DFT-r2SCAN gives interstitial Na at the C core of the 90° Shockley partial in SiC (space group F-43m) (Burgers vector 1/6⟨112⟩, line along ⟨110⟩, glide plane (111), core structure: glide set, with the double-period reconstruction, one defect per 12.3 Å of line) (remark: this method missed its lab check in Si) a defect–dislocation binding energy for q = +1, positive for attraction of 3.35 eV.
HSE06 ΔSCF on r²SCAN+rVV10 geometries predicts that a surface Hf atom (bonded to 5 O and F, and to Br of the adsorbate; 3.2 Å below the adsorbate-free surface's top heavy atom) beside reacted HBr (split into Br (on Hf) and H (on O)) on amorphous HfO2 with 6.7 F per nm² (coverage 0.84 per nm²) (remark: its lab check passed, but had no case like this; one small patch, and a learned potential made the glass; the surface is metastable, as it has a lower form; other products may be lower; less sure for a transition metal in a compound) has a Hf 4f7/2 binding energy shift relative to the substrate peak of 0.51 eV.
DFT-r2SCAN predicts that an O atom (bonded to 3 Ga at 1.86 to 1.88 Å) in amorphous In-Ga oxide (In:Ga = 1:5) (defect-free, quenched sample 8) (remark: such values missed their lab check; a learned potential made the glass) has a ¹⁷O C_Q of 5.29 MHz and an asymmetry parameter η of the electric field gradient tensor of 0.70.
HISS gives a Ga vacancy near the interface of Al2O3 on As-terminated In0.5Ga0.5As(001) (5.4 Å into the In0.5Ga0.5As from interface 1, the upper As-terminated (001) face of In0.5Ga0.5As against Al2O3, at a site bonded to 4 As, Fermi level at the VBM of In0.5Ga0.5As, against α-Ga) (remark: one site in one model; the defect moves or rebonds away from this site; a hybrid's energy for a metal is a doubtful reference; not checked against measurements) a formation energy for a defect charge of +3 of 2.44 eV, a formation energy for a defect charge of +2 of 2.74 eV and a formation energy for a defect charge of +1 of 2.55 eV.
rev-vdW-DF2 gives an ordered monolayer of the carboxylic acid C9H18O2 (R-COOH → RCOO* + ½ H2, R = octyl) on bare (110)-oriented NiAl surface (coverage 3.46 molecules nm⁻², 2 per surface cell) (remark: this kind of calculation missed its lab check; such tilts were far too large) a mean chain tilt from the substrate normal of 52.5 deg.
ωB97M-V/C-PCM//B3LYP-D4 gives the wet-etch step in which aqueous HF2⁻ and NH4⁺ together break the Si-N bond of the SiCN model Si(CH3)2(NH2)-NHSiH3 (3 extra explicit H2O, [preassociated etchant] = 1 M, associative mechanism) (remark: this method missed its lab check; probably overstates the barrier, as another protonated group would leave first; ωB97M-V's Si-N barriers are far below those from measured etch rates) a Gibbs energy of activation at 25 °C taken as the largest increase from the reactants or any preceding minimum of 41.4 kJ/mol and a per-bond log10 TST rate (rate in s⁻¹) for 1 M preassociated etchant at T = 25 °C of 5.5.
rev-vdW-DF2 gives Co6 adsorbed on NH2-terminated α-cristobalite SiO2(101) with 4.9 groups per nm² (best structure from the search, no reaction with the substrate) (remark: the same calculation in r2SCAN+rVV10 missed its lab check; may include a change of the surface itself; rests on an intact structure that is metastable against reacting with the surface; a cluster changed between flat and heaped in this method; the surface is metastable, as it has a lower form; the flat form isn't level) a splitting energy into 4-atom + 2-atom adsorbed clusters of 3.33 eV.
HSE06 on r²SCAN+rVV10 geometries predicts that Y,V-codoped polar orthorhombic HfO2 (Pca2₁) with 3.12% Y and 3.12% V on the cation sites (no applied stress, one quasirandom Hf30YVO64 supercell, single-domain homogeneous reversal by way of the T phase (P4_2/nmc)) (remark: the tetragonal structure is distorted) has a calculated electronic band gap (at the transition state) of 3.62 eV.
DFT-r2SCAN gives a complex of substitutional germanium on the silicon site and substitutional germanium on the silicon site (Ge_Si–Ge_Si) in beta-silicon nitride (spin-polarized, total moment 1 μB at charge state -1 and 0 μB at charge state -2, not the lowest-energy structure but a metastable one at charge state -2) (remark: one charge is never the lowest (negative U)) a ΔQ (-1/-2) of 2.95 amu^½ Å and a largest single-atom relaxation between charge states -1 and -2 of 0.50 angstrom.
r²SCAN+rVV10 predicts that the removal of one surface atom as SiBr4(g) on initially adsorbate-free CoSi2(111) with an outermost Si-Co-Si trilayer, bearing 16.4 adsorbed Br atoms per nm² (simulation cell with a 1.10 nm² cross-section parallel to the surface) (remark: not checked against measurements; a rebuilt layer, which a real surface needn't reach; an upper bound; r2SCAN+rVV10's magnetism here may be an artefact) has an energy cost of removal at the easiest site found, with any ligands abstracted from the surface of 0.88 eV.
DFT-r2SCAN gives an O atom (bonded to 2 Ga and 1 Zn at 1.82 to 2.04 Å) in amorphous Ga-Zn oxide (Ga:Zn = 1:1) (defect-free, quenched sample 7) (remark: such values missed their lab check; a learned potential made the glass; the sign means little, as η is near 1) a ¹⁷O C_Q of 5.63 MHz and an asymmetry parameter η of the electric field gradient tensor of 0.93.
HSE06-D3//r²SCAN+rVV10 gives EtSH adsorbed on bare tetragonal SrTiO3(001), TiO2-ended (coverage 0.83 per nm², intact) (remark: not checked against measurements; the real surface's reconstruction is left out) a binding energy to the surface (negative if bound) of -1.18 eV.
r²SCAN on r²SCAN+rVV10 geometries predicts that a surface W atom (bonded to 10 W, and to C and Zn of the adsorbate; 0.2 Å above the adsorbate-free surface's top heavy atom) beside intact adsorbed ZnEt2 on adsorbate-free W (110) facet (coverage 0.88 × 10¹⁴ cm⁻²) (remark: at best metastable, as a reacted form is lower) has a W Bader charge (ground state) of 0.25 e and an atoms-in-molecules (AIM) charge on W with the core vacancy present and its charge counted of -0.36 e.
binary-encounter-Bethe (BEB) theory on Hartree-Fock orbitals with an ωB97M-V threshold predicts that gaseous MnCp(CO)(NH3) (name: ammine(carbonyl)(cyclopentadienyl)manganese) (remark: not checked against measurements; a ground state's spin is unsure) has a peak value of the total electron ionisation cross-section Q_ion of 20.4 Å² and an energy of the electron-impact ionisation cross-section maximum of 81 eV.
DFT-HSE06 predicts that an oxygen vacancy (V_O) in the vicinity of the β-Ga2O3(-201)/amorphous Al2O3 interface (site with 3 Ga nearest neighbours, 3.3 Å into β-Ga2O3 from interface 1) (remark: one site in one model; this method missed its lab check) has an A_iso(69Ga) of the atom with the highest spin population, q = +1 of 2376.5 MHz.
DFT-r2SCAN gives P bound to the Al vacancy in Ru2Al3 (space group I4/mmm) (energetically preferred site on the aluminum sublattice, phosphorus adjacent to 5 Ru and 5 Al) a P Bader charge of -0.68 e and a volume of the P atom's Bader basin of 14.9 Å^3.
r²SCAN on r²SCAN+rVV10 geometries gives an N atom (in C2H6NSi; bonded to 2 C and Si) of reacted SiH3(NMe2) (split into C2H6NSi (on Mo) and 3 × H (on Mo)) on adsorbate-free Mo (110) facet (coverage 0.89 × 10¹⁴ cm⁻²) (remark: other products may be lower) a N Bader charge (ground state) of -1.59 e, an atoms-in-molecules (AIM) charge on N with the core vacancy present and its charge counted of -1.35 e and a change in adsorbate Bader electron population from the ground state to the core-hole state (overestimates electron transfer) of 0.76.
DFT-r2SCAN predicts that O-site N in amorphous Ga-Zn mixed oxide ([Ga]:[Zn] = 2:1) (n-type limit (EF at the CBM), references ½N2 and ½O2) (remark: a learned potential made the glass; not checked against measurements, and a related check on crystals missed; a single hole may be bound too weakly) has a standard deviation of the formation energy over sites, charge state 0 of 0.17 eV.
DFT-r2SCAN predicts that an N dangling bond (backed by two Ga and one Al) with added H near the interface of Si3N4 on the polar faces of Al0.25Ga0.75N (1.0 Å into the Al0.25Ga0.75N from interface 2, the N face, (000-1), of Al0.25Ga0.75N against Si3N4) (remark: one site in one model; the defect moves or rebonds away from this site; a lower structure may be missing; not checked against measurements) has an energy cost of removing the bound H as a free atom with EF at mid-gap of Al0.25Ga0.75N of 3.28 eV and an Eb vs. free H atom (EF = Ec of Al0.25Ga0.75N, > 0 if bound) of 1.83 eV.
DFT-PBEsol gives the band of the Ge-N stretch of NH2 bonded to Ge (mixed with the wag of NH2 bonded to Ge; one mode per cell) at the reacting site after the step NH3(g) → NH2* + H* (at neighbouring atoms of two dimers in one row (bare Ge and bare Ge)) on bare silicon (001) surface with a 2×1 reconstruction (cell covering 2.4 square nanometres) (remark: the product may have lower forms) a harmonic frequency ω of 548 cm⁻¹.
DLPNO-CCSD(T)/CBS//B3LYP-D4 plus ωB97M-V/SMD solvation predicts that the formation of SiF3(OSiH2SiH3) and H2O from SiF3(SiH2SiH3) and H2O2 in aqueous solution (1 M undissociated species in pure water, implicit solvent only) (remark: checked against only a few measurements) has a reaction free energy at 25 °C of -538.4 kJ/mol.
r²SCAN + Landauer transport predicts that B at the Σ5 CSL twist boundary on the (001) plane of fcc Ir (interstitially segregated, 1.35 solute atoms per square nanometre) (remark: this method missed its lab check on pure metals' clean boundaries; may not be converged) has an increase in resistance-area product over the clean boundary of 0.020 fΩ m², an areal resistance of 0.624 fΩ m², a ⟨R⟩, average electron reflection probability of 55.9 % and a Landauer conductance per unit area of 0.8950 ×10¹⁵ S/m².
PBEsol ΔSCF on r²SCAN+rVV10 geometries gives a Sn atom (in C4H13N2OSn; bonded to 2 N and O, and to 2 O of the surface) of the adsorbed product of the step O-Sn(NMe2)3* + H2O → O-Sn(NMe2)2(OH)* + HNMe2 (earlier: Sn(NMe2)4 binds at O-H and loses NMe2 as HNMe2) on hydroxylated w-ZnO(0001) with a bridging OH coverage of 5.6 nm⁻² (coverage 0.92 × 10¹⁴ cm⁻²) (remark: not checked against measurements; the slab has an unscreened polarization field; the product may have lower forms) a core-level Sn 3d5/2 binding-energy shift relative to Sn bonded to 4 N in gaseous Sn(NMe2)4 of -2.18 eV.
DD-r²SCAN predicts that a complex of a hydrogen interstitial defect and substitutional magnesium on the hafnium site (H_i–Mg_Hf) in HZO (space group Pc) (spin-polarized, total moment 1 μB at charge state +2 and 0 μB at charge state +1, not the lowest-energy structure but a metastable one at charge state +1) (remark: the host itself traps this carrier about as well) has a (2+/+) thermodynamic transition level above the valence band edge of 0.98 eV and a (2+/+) thermodynamic transition level below the conduction band edge of 5.35 eV.